Calculated properties

DFT-r2SCAN predicts that a neutral Oᵢ center in orthorhombic TaRuPtPd [Pmmm] (32-atom cell, from the pure elements) has a defect formation energy of 0.2 eV. SG4 gives a neutral Vac_Ti center in rhombohedral Zr₂Ti₂VN₅ [R3̄m] (40-atom cell, from the pure elements) (remark: doubtful: it includes the strain energy of another functional's geometry) a defect formation energy of 3.8 eV. DFT-HSE06 predicts that a neutral V_S center in monoclinic Li₂PbSnS₂Se₂ [C2] (32-atom cell, from the pure elements) (remark: doubtful: it includes the strain energy of another functional's geometry) has a defect formation energy of 1.5 eV. DFT-r2SCAN predicts that a neutral Ni_Y center in orthorhombic YNiGa [Pnma] (24-atom cell, from the pure elements) has a defect formation energy of 2.6 eV.